Calculated properties

According to PBE, Cr2CuAu (P4/mmm) has an average volume per atom of 14.3 Å³/atom.